| crystal | space group | system | functional | ionization energy [eV] | experiment |
|---|---|---|---|---|---|
| Ba3In2WO9(10-12) | P-3m1 | - | DFT-r2SCAN | 5.8 | - |
| RbNbSBr4 | P4/n | (110) surface | DFT-r2SCAN | 6.9 | - |
| Ca5Ge2N6(11-2) | C2/c | - | DFT-r2SCAN | 3.5 | - |
| low-temperature monoclinic barium bismuth oxide(111) | P21/c | - | DFT-r2SCAN | 5.0 | - |
| WZ indium monophosphide(10-10) | - | - | r2SCAN+rVV10 | 5.3 | InP (F-43m): ionisation energy 5.7 eV (photoemission threshold) |
| BaSeO3 | P21/m | (001) surface | DFT-r2SCAN | 5.6 | - |
| K2PdS2(011) | Immm | - | DFT-r2SCAN | 3.4 | - |
| MgGaAlS4(100) | I-4 | - | DFT-r2SCAN | 6.6 | - |
| Ba3GaN3(0001) | P63/m | - | DFT-r2SCAN | 2.8 | - |
| lithium nickel borate(0001) | P-6 | - | r2SCAN+U | 5.2 | - |
| Ca5Bi3O(10-12) | P63/mcm | - | DFT-r2SCAN | 3.8 | - |
| NaLi2AsO4 | Pmn21 | (010) surface | DFT-r2SCAN | 6.5 | - |
| In6TeO12(0001) | R-3 | - | DFT-r2SCAN | 7.2 | - |
| dilanthanum trisulfide(100) | Pnma | - | DFT-r2SCAN | 6.1 | - |
| Ca2GeS4 | Pnma | (121) surface | DFT-r2SCAN | 5.6 | - |
| Sb2AsS2(20-1) | C2/m | - | r2SCAN+rVV10 | 4.5 | - |